PW91 run on WMoTi2H2 (space group No. 8) finished: N(E) within ~0.4 eV of EF = 0.619 states/eV per atom
DFT (PBEsol) run on fluorite-type CoSi2 (space group No. 225), (111) facet, 9.2-Å-thick slab finished: surface energy = 1.8 J/m^2
HSE06@PBE run on Sn2AsBr (space group No. 31) finished: calculated smallest valence-to-conduction band gap at the same k-point = 1.107 eV
DFT (PBEsol) run on ZrNi4As2 (space group P42/mnm), Al substituting for Ni, 6.25% Al finished: a-axis lattice constant = 7.027 Å, c-axis lattice parameter = 3.722 Å, average nearest-neighbor distance at the 9-coordinate dopant site = 2.484 Å, relative change in volume per atom = 1.333 %
DFT (r2SCAN) run on GeBiAsSe4, isolated sheet finished: a-axis lattice constant = 3.918 Å, average distance from each atom to its closest neighbor = 2.715 Å, thickness between the outermost atoms = 10.69 Å, average distance from As to its 6 nearest neighbors = 2.742 Å
DFT (PBE) run on AlInSc4BN7 (space group No. 8) (remark: doubtful: the cell and its end members may not have kept one structure) finished: energy relative to the composition-weighted average of Sc4InAl2N7 and Sc4InB2N7 in their Cm forms = 91.37 meV atom⁻¹
DFT (PBE) run on Co2MoNb3 (space group No. 42), (110) facet, 8.5-Å-thick slab (remark: doubtful: it includes the strain energy of another functional's geometry) finished: surface energy = 2.8 J/m^2
HSE06@PBE run on CdHgBr2I2 (space group P-4m2), Te substituting for I, 1 in 8 finished: calculated ε(lowest unoccupied) − ε(highest occupied) = 1.085 eV, total magnetization of the cell = 1 Bohr magnetons, maximum site-projected spin moment = 0.342 Bohr magnetons
HSE06@PBE run on Hg2GeO4 (space group Fddd), sheet, 2 layers finished: E_vac − E_CBM = 4.3 eV
HSE06+D3(BJ)-ATM run on PtHfS2Se2 (space group No. 44), (110) facet, 10.6-Å-thick slab finished: ionisation energy = 6.2 eV
SCAN run on MgSiO3 (space group R32), Sn substituting for Si, 1 in 8 (remark: doubtful: it includes the strain energy of another functional's geometry) finished: energy of substitution = 3.6 eV
DFT (r2SCAN) run on rock-salt ScN (space group No. 225), v_Sc^0 defect, 32-atom supercell (remark: doubtful: the moment doesn't fit the electron count, so bands are partly filled on this k-mesh) finished: total magnetization of the cell = 1.518 Bohr magnetons, maximum site-projected spin moment = 0.196 Bohr magnetons
DFT (r2SCAN) run on NbTiC2 (space group No. 166) finished: E_form = -0.9 eV per atom
DFT (LDA) run on Si3N4, (0001) thin film, thickness of about 7 Å, with substitution of the outermost N by P finished: E_vac − E_CBM = 4.7 eV
DFT (PBEsol) run on Al2InP2As (space group No. 156), Te_As defect, on 1 of 9 sublattice sites (remark: doubtful) finished: energy of substitution = 0.9 eV
rev-vdW-DF2 run on zinc-blende GaSb (space group No. 216) finished: E_form = -0.1 eV per atom; vs observed: formation enthalpy -41.8 kJ/mol (298 K)
DFT (PBE) run on GaNO4 (space group No. 82), (100) facet, 9.1-Å-thick slab finished: ionisation energy = 7.4 eV
PET-OMat-S (machine-learned potential) run on Si3Ge3N8 (space group No. 174) finished: volume = 12 A^3/atom
GFN1-xTB (tight binding) run on Ti8Li3O16 (space group No. 115) finished: N(E) within ~0.4 eV of EF = 0.438 states/eV per atom
DFT (PBE) run on ScLuB2O6 (space group No. 148), Ti_Lu defect, on 1 of 4 sublattice sites finished: a-axis lattice constant = 4.850 Å, c-axis lattice parameter = 15.76 Å, average nearest-neighbor distance at the 6-coordinate dopant site = 2.131 Å, relative change in volume per atom = -2.188 %
DFT (LDA) run on Al4InP5 (space group No. 8), Al_i^0 defect, relative to the pure elements, supercell of 30 atoms (remark: doubtful: it includes the strain energy of another functional's geometry) finished: defect formation energy = 3.2 eV
r2SCAN+D3(BJ) run on Al3GaSb4 (space group No. 160), (11-20) facet, 6.5-Å-thick slab finished: E_vac − E_CBM = 4.9 eV
MACE-MPA-0 (machine-learned potential) run on LaRu2P2 (space group I4/mmm), Te substituting for P, 1 in 10 finished: energy of substitution = 1.6 eV
MACE-MPA-0+D3(BJ) (machine-learned potential) run on Li2NaN3C3O3 (space group No. 8) finished: E_form = -1.1 eV per atom